Calculated properties

Calculations on the reaction Ru(cymene)(chd)* → Ru(chd)* + cymene* on Ru(10-15) precovered with 5.9 CO per nm² (1.69 nm² cell, chd: 1,3-cyclohexadiene, cymene: p-cymene) with harmonic transition-state theory on RPBE//rev-vdW-DF2 (remark: the barrier may be too high, as the path starts above the reactants' lowest state; any barrier to entering the layer is left out; only an estimate, as no saddle converged; may be too fast, as any rise to the separated fragments isn't counted) yield a common logarithm of the reaction probability per surface collision from the gas phase at 300 °C, layer blocking not included of -31.8.
With ωB97X-D3(BJ), we obtain for the product complex of the gas-phase ligand exchange TiHF3 + SiH4 → TiH2F2 + SiH3F (singlet) a d(Ti–F) for the bond broken by the reaction of 2.17 Å, a MBO of the Ti–F bond that breaks in the reaction of 0.21, a d(Si–H) for the bond broken by the reaction of 2.55 Å, a MBO of the Si–H bond that breaks in the reaction of 0.07, a separation of the titanium and hydrogen atoms between which the reaction forms a bond of 1.69 Å and a Mayer bond order of the Ti–H bond formed in the reaction of 0.88.